compound  symmetry  system  method  density of states within about 0.2 eV of the Fermi energy [states/eV per atom]  average v_F [10⁵ m/s]
CoVAl  I4mm  keeping the CoFeAl lattice  LDA (VWN)  0.917  2.540